corundum (aluminum oxide), complex of Hf at the Al position and Si at the Al position (Hf_{Al}–Si_{Al}), charge +1, spin 1/2, about C3 symmetry, nucleus: O with 1 Si at 1.68 Å and 3 Al at 1.91 to 2.10 Å, 1.68 Å from the atom with the most spin, mean of 3 alike | r2SCAN on HSE06 geometries (remark: this charge is never the stable one; in a test radical the isotropic part was over 25% off the all-electron value) | isotropic ¹⁷O hyperfine constant A_iso -28.2 MHz | ¹⁷O anisotropic HFCC A_aniso (A∥ = A_iso + 2A_aniso) -4.34 MHz
monoclinic HfO2 [P21/c], N on O's site next to Ti on Hf's site, charge 0, spin 1/2, on the O site with 3 Hf at a mean 2.08 Å, about C1 symmetry, nucleus: O with 3 Hf at 2.04 to 2.14 Å, 2.8 Å from the atom with the most spin | DD-PBE0 on HSE06 geometries (remark: this charge is never the stable one) | isotropic ¹⁷O hyperfine constant A_iso -5.94 MHz | ¹⁷O anisotropic HFCC A_aniso (A∥ = A_iso + 2A_aniso) -4.13 MHz | ¹⁷O CQ -0.62 MHz | net spin within the atom's Voronoi cell 0.024 electrons
monoclinic zirconium dioxide, complex of Sc at the Zr position and Ta at the Zr position (Sc_{Zr}–Ta_{Zr}), charge +1, spin 1/2, about C1 symmetry, nucleus: O with 1 Sc at 2.14 Å and 2 Zr at 2.20 to 2.26 Å, with the most spin | DD-PBE0 on HSE06 geometries | isotropic ¹⁷O hyperfine constant A_iso -39.9 MHz | ¹⁷O anisotropic HFCC A_aniso (A∥ = A_iso + 2A_aniso) -120 MHz | ¹⁷O CQ -14.3 MHz | net spin within the atom's Voronoi cell 0.814 electrons
cubic Y2O3 [Ia-3], Ca on Y's site next to Zr on Y's site, charge +1, spin 1/2, on the Y site with 6 O at a mean 2.28 Å and the Y site with 6 O at a mean 2.28 Å, about C1 symmetry, nucleus: O with 4 Y at 2.25 to 2.34 Å, 2.85 Å from the atom with the most spin | PBEsol on HSE06 geometries | isotropic ¹⁷O hyperfine constant A_iso -4.25 MHz | ¹⁷O anisotropic HFCC A_aniso (A∥ = A_iso + 2A_aniso) -13.8 MHz | ¹⁷O CQ 1.07 MHz | net spin within the atom's Voronoi cell 0.091 electrons